Computed values

Task: estimate the r2SCAN result for BiNiLi in P-62m, #189.
Answer: density 8.39 g/cm³, energy relative to competing phases 123 meV/atom, cohesive energy 3.00 eV per atom and D(EF) 0.45 per eV per atom

Task: estimate the r2SCAN result for a (11-2)-oriented surface of ZnPtIr2Ti2 in C2/m, #12.
Answer: work function Φ 4.60 eV